Relaxed structures from a DFT study of the reaction O-H* + TaCl5 → O-TaCl4* + HCl (first ligand exchange) on amorphous HfO2 with 6.7 OH per nm²

They can include metastable forms and reference structures, such as a clean host or a free molecule. Learned potentials proposed many of the starting structures, and made any amorphous part.

A slab (Cl5H14Hf28O63Ta), relaxed in r2SCAN+rVV10 with the first 49 atoms held:
111
Lattice="11.0452 0 0 -0.3012 10.8186 0 0 0 30" pbc="T T F"
H 3.936 6.808 6
O 4.147 7.473 6.655
H 0.503 1.544 7.021
H 2.618 3.776 7.005
O 1.034 0.885 7.479
O 1.971 3.436 7.627
H 6.892 8.544 7.691
O 1.544 9.102 7.87
O 9.528 8.735 8.066
Hf 3.057 7.979 8.209
H 4.377 10.627 8.22
O 2.018 6.307 8.3
O 4.565 9.685 8.312
O 6.901 8.257 8.61
Hf -0.088 9.996 8.559
O 10.165 4.413 8.75
Hf 2.333 1.742 8.914
O 4.261 1.958 8.916
Hf 1.026 4.792 8.981
H 6.879 6.044 8.958
O 9.872 0.572 9.287
O 6.962 5.309 9.578
O 7.571 2.533 9.751
Hf 8.725 8.243 9.782
O 1.72 0.124 9.932
Hf 5.617 9.168 10.042
O 1.548 3.061 10.13
Hf 8.717 4.309 10.109
O 3.958 7.954 10.117
Hf 5.618 2.347 10.356
O 9.403 6.454 10.389
O 10.53 9.066 10.431
O 5.564 0.263 10.567
Hf 8.797 1.012 10.78
O 7.66 9.826 10.836
O 0.983 5.385 10.872
O 5.046 4.194 10.951
O 6.887 7.56 10.973
O 9.74 2.813 11.216
Hf 6.206 5.764 11.69
O 1.466 8.172 11.661
Hf 0.733 10.249 11.7
Hf -0.152 6.857 11.828
Hf 0.517 3.438 11.92
O 7.726 4.499 11.956
O 4.279 2.079 12.061
O 6.846 1.814 12.203
Hf 3.387 7.977 12.179
O 5.192 9.052 12.168
O 9.96 0.184 12.264
O 0.997 1.494 12.358
O 4.184 6.141 12.358
O 10.286 5.048 12.603
O 2.785 10.19 12.571
Hf 5.144 0.308 12.654
Hf 7.386 8.706 12.746
Hf 4.038 3.945 12.809
O 9.409 8.113 12.824
O 2.06 4.084 13.146
O 6.801 6.873 13.436
O 6.702 10.466 13.497
Hf 7.435 3.158 13.592
O 5.795 4.373 13.613
O 0.437 9.914 13.735
O 0.411 6.856 13.93
Hf 10.755 1.066 13.996
O -0.053 3.153 14.187
O 8.829 1.772 14.321
O 3.008 8.101 14.257
O 4.46 0.097 14.56
O 3.837 2.754 14.616
Hf 10.287 5.148 14.59
O 8.301 4.743 14.817
Hf 10.16 8.622 14.769
Hf 2.252 10.097 14.77
O 7.872 8.717 14.904
O 6.464 1.916 14.984
H 5.613 5.173 14.983
O 1.525 1.216 15.083
Hf 1.896 3.315 15.067
Hf 7.823 0.2 15.169
O 3.251 5.182 15.278
Hf 7.513 6.64 15.298
Hf 1.934 6.821 15.404
O 9.552 10.521 15.374
O 9.526 6.841 15.631
O 0.806 4.985 15.834
O 5.776 5.642 15.865
O 0.978 8.634 15.864
Hf 4.73 1.576 15.963
O 6.436 0.184 16.744
O 3.094 10.814 16.699
O 2.914 3.081 16.962
Hf 4.171 4.974 17.068
O 5.38 3.2 17.239
O 2.928 6.721 17.235
O 7.198 7.293 17.348
H 5.912 10.241 17.29
H 6.326 3.33 17.367
H 2.805 0.043 17.457
H 2.521 2.89 17.821
H 6.445 6.805 17.863
H 2.94 7.256 18.048
H 7.879 7.557 17.974
O 5.36 6.025 18.426
Cl 3.199 4.559 19.512
Cl 3.67 7.947 20.006
Ta 5.152 6.062 20.301
Cl 6.474 4.15 20.531
Cl 6.921 7.48 20.725
Cl 4.245 5.762 22.418

A slab (Cl5H14Hf28O63Ta), relaxed in r2SCAN+rVV10 with the first 49 atoms held:
111
Lattice="11.0452 0 0 -0.3012 10.8186 0 0 0 30" pbc="T T F"
H 3.936 6.808 6
O 4.147 7.473 6.655
H 0.503 1.544 7.021
H 2.618 3.776 7.005
O 1.034 0.885 7.479
O 1.971 3.436 7.627
H 6.892 8.544 7.691
O 1.544 9.102 7.87
O 9.528 8.735 8.066
Hf 3.057 7.979 8.209
H 4.377 10.627 8.22
O 2.018 6.307 8.3
O 4.565 9.685 8.312
O 6.901 8.257 8.61
Hf -0.088 9.996 8.559
O 10.165 4.413 8.75
Hf 2.333 1.742 8.914
O 4.261 1.958 8.916
Hf 1.026 4.792 8.981
H 6.879 6.044 8.958
O 9.872 0.572 9.287
O 6.962 5.309 9.578
O 7.571 2.533 9.751
Hf 8.725 8.243 9.782
O 1.72 0.124 9.932
Hf 5.617 9.168 10.042
O 1.548 3.061 10.13
Hf 8.717 4.309 10.109
O 3.958 7.954 10.117
Hf 5.618 2.347 10.356
O 9.403 6.454 10.389
O 10.53 9.066 10.431
O 5.564 0.263 10.567
Hf 8.797 1.012 10.78
O 7.66 9.826 10.836
O 0.983 5.385 10.872
O 5.046 4.194 10.951
O 6.887 7.56 10.973
O 9.74 2.813 11.216
Hf 6.206 5.764 11.69
O 1.466 8.172 11.661
Hf 0.733 10.249 11.7
Hf -0.152 6.857 11.828
Hf 0.517 3.438 11.92
O 7.726 4.499 11.956
O 4.279 2.079 12.061
O 6.846 1.814 12.203
Hf 3.387 7.977 12.179
O 5.192 9.052 12.168
O 9.952 0.17 12.25
O 0.981 1.475 12.331
O 4.168 6.112 12.328
O 2.802 10.175 12.546
Hf 5.164 0.301 12.645
O 10.284 5.037 12.57
Hf 4.023 4.005 12.759
O 9.398 8.106 12.815
Hf 7.371 8.678 12.772
O 2.087 3.871 13.172
O 6.75 6.858 13.458
Hf 7.452 3.105 13.623
O 5.759 4.257 13.626
O 6.684 10.439 13.554
O 0.45 9.9 13.72
O 0.426 6.848 13.881
Hf 10.75 1.057 13.965
O 10.947 3.141 14.184
O 3.019 8.123 14.249
O 8.821 1.713 14.319
O 4.391 0.21 14.524
Hf 10.242 5.13 14.549
O 8.279 4.695 14.808
Hf 10.157 8.604 14.764
Hf 2.24 10.094 14.752
H 5.72 4.999 14.897
O 7.878 8.697 14.918
O 3.206 5.248 14.999
O 1.532 1.228 15.066
O 6.506 1.858 15.062
Hf 7.883 0.107 15.231
Hf 1.823 3.296 15.151
O 3.87 2.92 15.304
O 9.602 10.505 15.305
Hf 7.51 6.607 15.377
Hf 1.899 6.819 15.355
O 9.53 6.807 15.533
O 0.753 5.022 15.783
O 5.81 5.436 15.824
O 0.981 8.622 15.849
Hf 4.887 1.358 16.104
Hf 4.123 4.691 16.72
O 3.086 10.704 16.696
O 6.449 0.023 16.779
O 2.344 3.584 17.233
O 2.931 6.457 17.176
O 7.422 7.031 17.35
H 6.09 10.129 17.438
H 2.536 10.665 17.484
O 5.091 2.924 17.557
H 1.655 4.092 17.678
H 2.794 6.867 18.034
Cl 8.739 9.698 18.063
H 5.707 2.945 18.294
O 4.885 5.538 18.584
H 4.954 6.521 18.653
Cl 10.243 6.813 18.742
H 5.717 5.255 19.04
Ta 8.062 7.595 18.985
Cl 5.699 8.466 19.166
Cl 7.468 5.48 20.005
Cl 8.348 8.492 21.139

A slab (Cl5H14Hf28O63Ta), relaxed in r2SCAN+rVV10 with the first 49 atoms held:
111
Lattice="11.0452 0 0 -0.3012 10.8186 0 0 0 30" pbc="T T F"
H 3.936 6.808 6
O 4.147 7.473 6.655
H 0.503 1.544 7.021
H 2.618 3.776 7.005
O 1.034 0.885 7.479
O 1.971 3.436 7.627
H 6.892 8.544 7.691
O 1.544 9.102 7.87
O 9.528 8.735 8.066
Hf 3.057 7.979 8.209
H 4.377 10.627 8.22
O 2.018 6.307 8.3
O 4.565 9.685 8.312
O 6.901 8.257 8.61
Hf -0.088 9.996 8.559
O 10.165 4.413 8.75
Hf 2.333 1.742 8.914
O 4.261 1.958 8.916
Hf 1.026 4.792 8.981
H 6.879 6.044 8.958
O 9.872 0.572 9.287
O 6.962 5.309 9.578
O 7.571 2.533 9.751
Hf 8.725 8.243 9.782
O 1.72 0.124 9.932
Hf 5.617 9.168 10.042
O 1.548 3.061 10.13
Hf 8.717 4.309 10.109
O 3.958 7.954 10.117
Hf 5.618 2.347 10.356
O 9.403 6.454 10.389
O 10.53 9.066 10.431
O 5.564 0.263 10.567
Hf 8.797 1.012 10.78
O 7.66 9.826 10.836
O 0.983 5.385 10.872
O 5.046 4.194 10.951
O 6.887 7.56 10.973
O 9.74 2.813 11.216
Hf 6.206 5.764 11.69
O 1.466 8.172 11.661
Hf 0.733 10.249 11.7
Hf -0.152 6.857 11.828
Hf 0.517 3.438 11.92
O 7.726 4.499 11.956
O 4.279 2.079 12.061
O 6.846 1.814 12.203
Hf 3.387 7.977 12.179
O 5.192 9.052 12.168
O 9.965 0.183 12.262
O 1.004 1.498 12.353
O 4.188 6.138 12.355
O 10.281 5.052 12.602
O 2.798 10.188 12.575
Hf 5.139 0.295 12.655
Hf 7.391 8.723 12.735
Hf 4.023 3.959 12.78
O 9.418 8.116 12.792
O 2.05 4.108 13.142
O 6.788 6.885 13.443
O 6.68 10.459 13.506
Hf 7.425 3.143 13.616
O 5.777 4.335 13.619
O 0.452 9.919 13.729
O 0.392 6.869 13.936
Hf 10.767 1.073 13.994
O -0.06 3.164 14.183
O 8.834 1.776 14.317
O 3.007 8.099 14.256
O 4.469 0.113 14.58
O 3.805 2.782 14.577
Hf 10.246 5.158 14.588
Hf 10.161 8.616 14.75
O 8.272 4.736 14.813
O 7.929 8.742 14.837
Hf 2.252 10.091 14.779
H 5.667 5.065 15.012
O 1.54 1.239 15.074
O 6.472 1.854 15.116
Hf 1.862 3.358 15.065
Hf 7.874 0.168 15.178
O 3.236 5.19 15.294
Hf 7.468 6.69 15.302
Hf 1.921 6.824 15.411
O 9.6 10.53 15.361
O 9.485 6.844 15.616
O 0.774 5 15.831
Hf 4.62 1.655 15.918
O 5.811 5.56 15.883
O 0.988 8.647 15.86
O 3.399 0.028 16.705
O 2.913 3.075 16.939
O 6.662 10.504 16.929
O 6.8 7.755 17.039
Hf 4.177 5.008 17.089
H 6.717 8.741 17.087
O 5.366 3.19 17.233
H 6.317 3.346 17.226
O 2.884 6.722 17.244
H 2.829 0.045 17.48
H 6.177 7.28 17.666
H 7.027 0.009 17.831
H 2.539 2.868 17.804
H 2.892 7.255 18.061
O 5.317 6.159 18.378
Cl 3.275 4.534 19.5
Cl 3.554 7.955 20
Ta 5.189 6.189 20.253
Cl 6.611 4.342 20.423
Cl 6.841 7.709 20.686
Cl 4.324 5.788 22.372

A slab (Cl5H14Hf28O63Ta), relaxed in r2SCAN+rVV10 with the first 49 atoms held:
111
Lattice="11.0452 0 0 -0.3012 10.8186 0 0 0 30" pbc="T T F"
H 3.936 6.808 6
O 4.146 7.474 6.655
H 0.503 1.544 7.021
H 2.618 3.776 7.006
O 1.034 0.885 7.479
O 1.971 3.436 7.627
H 6.892 8.544 7.691
O 1.544 9.102 7.87
O 9.528 8.735 8.066
Hf 3.057 7.979 8.209
H 4.377 10.627 8.22
O 2.018 6.307 8.3
O 4.565 9.685 8.312
O 6.901 8.256 8.61
Hf -0.088 9.996 8.558
O 10.165 4.413 8.75
Hf 2.333 1.742 8.914
O 4.261 1.958 8.916
Hf 1.026 4.792 8.981
H 6.879 6.044 8.958
O 9.872 0.572 9.287
O 6.962 5.309 9.578
O 7.57 2.533 9.751
Hf 8.725 8.243 9.782
O 1.72 0.124 9.932
Hf 5.617 9.168 10.042
O 1.548 3.061 10.13
Hf 8.717 4.309 10.109
O 3.958 7.954 10.117
Hf 5.618 2.347 10.356
O 9.403 6.454 10.39
O 10.53 9.066 10.431
O 5.564 0.263 10.567
Hf 8.797 1.012 10.78
O 7.66 9.826 10.836
O 0.983 5.385 10.872
O 5.046 4.194 10.951
O 6.887 7.56 10.973
O 9.74 2.813 11.216
Hf 6.206 5.764 11.69
O 1.466 8.172 11.661
Hf 0.732 10.249 11.7
Hf -0.152 6.857 11.828
Hf 0.517 3.438 11.92
O 7.726 4.499 11.956
O 4.279 2.08 12.061
O 6.846 1.814 12.203
Hf 3.387 7.977 12.179
O 5.192 9.052 12.168
O 9.966 0.17 12.239
O 0.989 1.473 12.325
O 4.167 6.114 12.321
Hf 5.171 0.301 12.644
O 10.285 5.034 12.573
O 2.801 10.179 12.562
Hf 4.016 4.01 12.747
O 9.404 8.107 12.846
Hf 7.389 8.663 12.775
O 2.088 3.845 13.163
O 6.767 6.843 13.459
O 6.705 10.438 13.516
Hf 7.455 3.122 13.608
O 5.751 4.259 13.615
O 0.448 9.893 13.731
O 0.436 6.839 13.888
Hf 10.764 1.062 13.953
O -0.084 3.138 14.189
O 3.041 8.105 14.244
O 8.832 1.738 14.276
O 4.433 0.169 14.541
Hf 10.249 5.128 14.553
Hf 2.254 10.086 14.748
O 8.277 4.7 14.807
H 5.706 5.04 14.838
Hf 10.169 8.615 14.837
O 7.855 8.694 14.944
O 6.51 1.855 15.041
O 3.212 5.191 14.964
O 1.549 1.215 15.062
Hf 7.888 0.14 15.179
Hf 1.835 3.289 15.15
O 3.883 2.876 15.339
Hf 1.924 6.799 15.346
O 9.587 10.537 15.283
Hf 7.517 6.614 15.393
O 9.528 6.795 15.531
O 0.773 5.016 15.773
O 5.793 5.465 15.774
O 1.026 8.61 15.846
Hf 4.921 1.327 16.119
Hf 4.148 4.647 16.688
O 3.112 10.69 16.706
O 6.58 0.068 16.82
O 2.974 6.408 17.148
O 2.354 3.595 17.239
O 7.383 6.866 17.439
H 6.294 10.207 17.523
H 2.548 10.671 17.485
O 5.114 2.899 17.567
H 1.67 4.13 17.662
Cl 9.467 9.089 17.731
H 5.929 6.198 17.996
H 3.095 6.905 17.961
H 5.802 2.978 18.234
O 5.178 5.649 18.359
Cl 10.12 5.925 18.589
Ta 8.327 7.388 18.996
H 5.528 5.369 19.224
Cl 6.444 8.892 19.338
Cl 7.324 5.723 20.391
Cl 9.326 8.333 20.9

A slab (Cl4H13Hf28O63Ta), relaxed in r2SCAN+rVV10 with the first 49 atoms held:
109
Lattice="11.0452 0 0 -0.3012 10.8186 0 0 0 30" pbc="T T F"
H 3.936 6.808 6
O 4.147 7.473 6.655
H 0.503 1.544 7.021
H 2.618 3.776 7.005
O 1.034 0.885 7.479
O 1.971 3.436 7.627
H 6.892 8.544 7.691
O 1.544 9.102 7.87
O 9.528 8.735 8.066
Hf 3.057 7.979 8.209
H 4.377 10.627 8.22
O 2.018 6.307 8.3
O 4.565 9.685 8.312
O 6.901 8.257 8.61
Hf -0.088 9.996 8.559
O 10.165 4.413 8.75
Hf 2.333 1.742 8.914
O 4.261 1.958 8.916
Hf 1.026 4.792 8.981
H 6.879 6.044 8.958
O 9.872 0.572 9.287
O 6.962 5.309 9.578
O 7.571 2.533 9.751
Hf 8.725 8.243 9.782
O 1.72 0.124 9.932
Hf 5.617 9.168 10.042
O 1.548 3.061 10.13
Hf 8.717 4.309 10.109
O 3.958 7.954 10.117
Hf 5.618 2.347 10.356
O 9.403 6.454 10.389
O 10.53 9.066 10.431
O 5.564 0.263 10.567
Hf 8.797 1.012 10.78
O 7.66 9.826 10.836
O 0.983 5.385 10.872
O 5.046 4.194 10.951
O 6.887 7.56 10.973
O 9.74 2.813 11.216
Hf 6.206 5.764 11.69
O 1.466 8.172 11.661
Hf 0.733 10.249 11.7
Hf -0.152 6.857 11.828
Hf 0.517 3.438 11.92
O 7.726 4.499 11.956
O 4.279 2.079 12.061
O 6.846 1.814 12.203
Hf 3.387 7.977 12.179
O 5.192 9.052 12.168
O 9.95 0.156 12.266
O 0.972 1.472 12.335
O 4.175 6.111 12.329
O 2.799 10.171 12.549
Hf 5.153 0.302 12.637
O 10.301 5.036 12.599
Hf 7.388 8.704 12.739
Hf 4.025 4.01 12.767
O 9.412 8.087 12.784
O 2.092 3.836 13.158
O 6.739 6.887 13.468
O 6.684 10.457 13.493
Hf 7.474 3.122 13.621
O 5.765 4.244 13.634
O 0.455 9.898 13.729
O 0.394 6.869 13.917
Hf 10.785 1.056 13.989
O -0.077 3.15 14.234
O 3.026 8.099 14.239
O 8.858 1.724 14.259
O 4.414 0.184 14.527
Hf 10.221 5.154 14.583
Hf 10.164 8.591 14.747
O 8.275 4.703 14.797
O 7.963 8.77 14.812
Hf 2.255 10.082 14.761
H 5.816 4.891 14.946
O 3.208 5.159 14.978
Hf 7.92 0.125 15.142
O 1.572 1.216 15.066
O 6.561 1.856 15.099
Hf 1.845 3.305 15.159
O 3.898 2.844 15.354
Hf 7.416 6.716 15.372
Hf 1.941 6.798 15.376
O 9.638 10.517 15.391
O 9.454 6.84 15.617
O 0.757 5.054 15.809
O 5.881 5.337 15.873
O 1.008 8.598 15.86
Hf 4.955 1.282 16.129
Hf 4.174 4.587 16.72
O 3.138 10.629 16.701
O 6.251 10.674 16.696
O 6.597 7.788 16.858
H 6.182 9.733 16.969
O 3.057 6.43 17.131
O 2.331 3.593 17.244
H 5.994 7.423 17.513
H 2.62 10.553 17.507
O 5.066 2.782 17.604
H 1.667 4.161 17.651
H 3.223 6.955 17.927
H 5.506 2.872 18.458
O 4.936 5.269 18.579
Cl 4.446 7.976 19.741
Ta 5.352 5.8 20.219
Cl 7.424 6.772 20.411
Cl 6.269 3.704 20.781
Cl 3.692 5.507 21.776
